DFT results

Task: estimate the B3LYP-D4/C-PCM with no outer waters result for [Ge(HPO$_{4}$)(OH)$_{3}$]⁻ in aqueous solution (tetrahedral, singlet, ligand bound by 1 phosphoryl O, protonated at phosphoryl O; ligand, in any protonation state: phosphate).
Answer: largest harmonic vibrational wave number ν̃ 3771 cm^-1

Task: estimate the B3LYP-D4/C-PCM with no outer waters result for aqueous [Ag(CN)4]³⁻ (tetrahedral, singlet, ligand bound by 4 C; ligand, in any protonation state: cyanide).
Answer: largest harmonic vibrational wave number ν̃ 2191 cm^-1

Task: estimate the B3LYP-D4/C-PCM with no outer waters result for aqueous [MgF(H2O)5]⁺ (octahedral, singlet).
Answer: largest harmonic vibrational wave number ν̃ 3841 cm^-1

Q: What does B3LYP-D4/C-PCM with no outer waters give for N$_{2}$H$_{5}$⁺ dissolved in water (singlet, protonated at amine N; ligand, in any protonation state: hydrazine)?
A: The largest harmonic vibrational wave number ν̃ is 3562 cm^-1.

Q: What does B3LYP-D4/C-PCM with no outer waters give for [Ga(C$_{2}$H$_{6}$O$_{7}$P$_{2}$)(H$_{2}$O)$_{4}$]⁺(aq) (octahedral, singlet, ligand bound by 2 phosphoryl O, protonated at alcohol O and phosphoryl O ×2; ligand, in any protonation state: 1-hydroxyethane-1,1-diphosphonate)?
A: The largest harmonic vibrational wave number ν̃ is 3794 cm^-1.

Task: estimate the B3LYP-D4/C-PCM with no outer waters result for aqueous [Mn(HO2)3(H2O)3]⁻ (distorted octahedral, sextet, ligand bound by 2 O and 1 OH, protonated at O ×2 and coordinated O; ligand, in any protonation state: peroxide).
Answer: largest harmonic vibrational wave number ν̃ 3811 cm^-1

Task: estimate the B3LYP-D4/C-PCM with no outer waters result for [Cd(CH$_{2}$N$_{5}$)(H$_{2}$O)$_{5}$]⁺(aq) (distorted octahedral, singlet, ligand bound by 1 ring N; ligand, in any protonation state: 5-aminotetrazolate).
Answer: largest harmonic vibrational wave number ν̃ 3829 cm^-1

Task: estimate the B3LYP-D4/C-PCM with no outer waters result for [VOF$_{3}$(H$_{2}$O)$_{2}$] dissolved in water (distorted octahedral, singlet).
Answer: largest harmonic vibrational wave number ν̃ 3838 cm^-1

Task: estimate the B3LYP-D4/C-PCM with no outer waters result for aqueous [Hf(C3H2O4)(H2O)6]²⁺ (square antiprismatic, singlet, ligand bound by 2 carboxyl O; ligand, in any protonation state: malonate).
Answer: largest harmonic vibrational wave number ν̃ 3811 cm^-1

Q: What does B3LYP-D4/C-PCM with no outer waters give for [TiO$_{2}$Cl(OH)]2− in water (tetrahedral, singlet)?
A: The largest harmonic vibrational wave number ν̃ is 3811 cm^-1.

Q: What does B3LYP-D4/C-PCM with no outer waters give for the [Au(C$_{2}$H$_{8}$N$_{2}$)(H$_{2}$O)$_{2}$]3+ cation in aqueous media (square planar, singlet, ligand bound by 2 amine N; ligand, in any protonation state: ethylenediamine)?
A: The largest harmonic vibrational wave number ν̃ is 3714 cm^-1.

Q: What does B3LYP-D4/C-PCM with no outer waters give for [TiO(NO$_{3}$)(OH)(H$_{2}$O)$_{3}$] dissolved in water (distorted octahedral, singlet, ligand bound by 1 O; ligand, in any protonation state: nitrate)?
A: The largest harmonic vibrational wave number ν̃ is 3840 cm^-1.

Q: What does B3LYP-D4/C-PCM with no outer waters give for aqueous-phase C$_{2}$H$_{4}$O$_{2}$S (singlet, protonated at carboxyl O and thiol S; ligand, in any protonation state: thioglycolate)?
A: The largest harmonic vibrational wave number ν̃ is 3692 cm^-1.

Task: estimate the B3LYP-D4/C-PCM with no outer waters result for [Ni(C$_{6}$H$_{8}$N$_{3}$O$_{2}$)(H$_{2}$O)$_{3}$]⁺(aq) (octahedral, triplet, ligand bound by 1 amine N, 1 carboxyl O and 1 ring N, protonated at ring N; ligand, in any protonation state: L-histidinate).
Answer: largest harmonic vibrational wave number ν̃ 3828 cm^-1

Q: What does B3LYP-D4/C-PCM with no outer waters give for aqueous [Ce(HO2)(H2O)6]²⁺ (distorted square antiprismatic, doublet, ligand bound by 1 O and 1 OH, protonated at coordinated O; ligand, in any protonation state: peroxide)?
A: The largest harmonic vibrational wave number ν̃ is 3839 cm^-1.

Q: What does B3LYP-D4/C-PCM with no outer waters give for [Au(C$_{2}$H$_{4}$O$_{2}$)(OH)(H$_{2}$O)$_{2}$]2+ (solvent: water) (square planar, singlet, ligand bound by 1 carboxyl O, protonated at carboxyl O; ligand, in any protonation state: acetate)?
A: The largest harmonic vibrational wave number ν̃ is 3718 cm^-1.